Computed values

Calculations on Y2CoWO6 (space group R-3) (spins ferromagnetic) with DFT-HSE06 yield a calculated band gap of 1.2 eV.
With BLYP, we obtain for Pt2Al3 (space group No. 164) a calculated band gap of 0.0 eV.
Calculations on Y2PdZnO6 (space group No. 148) with mTASK yield a calculated band gap of 2.4 eV.
With MS2, we obtain for MgCdHg2Se4 (space group No. 156) ((0001) biaxial strain, ε = -2%) a calculated band gap of 0.0 eV.
Calculations on Ge7Si (space group P-4m2) (-2.4% biaxial strain in the (001) plane) with B3LYP (remark: doubtful: the k-mesh, or the interpolation on it, may be too coarse) yield a calculated band gap of 1.3 eV.
With r2SCAN+rVV10, we obtain for Nb3PdO8 (space group No. 8) (with the lattice vectors of Nb3NiO8) a calculated band gap of 0.0 eV.
Calculations on AgGaSO (space group No. 1) (P1 atomic arrangement with 55% mixed pairs) with DFT-HSE06 (remark: doubtful: a label or description may not fit the structure that was computed) yield a calculated band gap of 1.8 eV.
Calculations on Pd5Ag2Cu2Sn3 (space group Imm2) (+2.4% uniaxial strain along [001]) with DFT-HSE06 yield a calculated band gap of 0.0 eV.